Task: estimate the HSE06 (partly with r²SCAN force constants) + T-matrix and Boltzmann transport result for C on Al's site in wurtzite AlN in P63mc (neutral, 1 unpaired electron, C relaxed off the site, 1e20 defects/cm³, 300 K, relaxation-time approximation) (remark: the same calculation in r2SCAN missed its lab check; leaves out scattering by the defect's spin or reorientation).
Answer: cut-off frequency below which phonon modes account for 50% of the lattice heat conduction 3.6 THz and Λph at 50% cumulative κph 540 nm

Q: What does r²SCAN + T-matrix and Boltzmann transport give for the point defect Znᵢ in cubic C in Fd-3m (defect charge q = 0, n_def = 1 × 10^20 cm^-3, T = 300 K, RTA solution) (remark: this method missed its lab check)?
A: The cut-off frequency below which phonon modes account for 50% of the lattice heat conduction is 4.7 THz and the Λph at 50% cumulative κph is 840 nm.

Q: What does PBEsol (partly with r²SCAN force constants) + T-matrix and Boltzmann transport give for the point defect Mg_Be in wurtzite BeO (charge state -2, free-carrier scattering neglected, defect concentration 1 × 10²⁰ cm⁻³, T = 300 K, RTA) (remark: the same calculation in r2SCAN missed its lab check on dopants that give free carriers; the defect's scattering is probably a little low)?
A: The cut-off frequency below which phonon modes account for 50% of the lattice heat conduction is 9.3 THz and the Λph at 50% cumulative κph is 23 nm.

Q: What does HSE06 (partly with r²SCAN force constants) + T-matrix and Boltzmann transport give for W on B's site in BN in F-43m (charge +1, 2 unpaired electrons, no free-carrier scattering, 1e20 defects/cm³, 300 K, relaxation-time approximation) (remark: the same calculation in r2SCAN missed its lab check on dopants that give free carriers; the defect's scattering is probably a little low; leaves out scattering by the defect's spin or reorientation; from a small supercell, whose images affect the defect strongly)?
A: The cut-off frequency below which phonon modes account for 50% of the lattice heat conduction is 12 THz and the Λph at 50% cumulative κph is 89 nm.

Task: estimate the PBEsol (partly with r²SCAN force constants) + T-matrix and Boltzmann transport result for the point defect Hᵢ in zinc blende AlAs (charge state -1, free-carrier scattering neglected, defect concentration 1 × 10²⁰ cm⁻³, T = 300 K, RTA) (remark: the same calculation in r2SCAN missed its lab check on dopants that give free carriers; the defect's scattering is probably a little low).
Answer: cut-off frequency below which phonon modes account for 50% of the lattice heat conduction 1.5 THz and Λph at 50% cumulative κph 290 nm

Q: What does r²SCAN + T-matrix and Boltzmann transport give for Li on Si's site in beta-Si3N4 in P63/m (charge -3, no free-carrier scattering, 1e20 defects/cm³, 300 K, relaxation-time approximation) (remark: this method missed its lab check on dopants that give free carriers; the defect's scattering is probably a little low; this method makes the pure crystal's conductivity far too high)?
A: The cut-off frequency below which phonon modes account for 50% of the lattice heat conduction is 3.4 THz and the Λph at 50% cumulative κph is 440 nm.

Q: What does PBEsol (partly with r²SCAN force constants) + T-matrix and Boltzmann transport give for Ta on In's site in zinc-blende InP in F-43m (charge +2, no free-carrier scattering, 1e20 defects/cm³, 300 K, relaxation-time approximation) (remark: the same calculation in r2SCAN missed its lab check on dopants that give free carriers; the defect's scattering is probably a little low; from a small supercell, whose images affect the defect strongly)?
A: The cut-off frequency below which phonon modes account for 50% of the lattice heat conduction is 0.96 THz and the Λph at 50% cumulative κph is 430 nm.

Q: What does PBEsol (partly with r²SCAN force constants) + T-matrix and Boltzmann transport give for As on B's site in zinc-blende BP in F-43m (charge +1, 1 unpaired electron, no free-carrier scattering, 1e20 defects/cm³, 300 K, relaxation-time approximation) (remark: the same calculation in r2SCAN missed its lab check on dopants that give free carriers; leaves out scattering by the defect's spin or reorientation; from a small supercell, whose images affect the defect strongly)?
A: The cut-off frequency below which phonon modes account for 50% of the lattice heat conduction is 4.7 THz and the Λph at 50% cumulative κph is 180 nm.